{"compound": "rhombohedral BaTiO3", "space_group": "R3m", "system": "Rh on Ti's site", "method": "DD-RSH-CAM", "remark": "a charge may not be stable", "emission FWHM at room temperature for electron capture in charge state 0 [eV]": 0.71}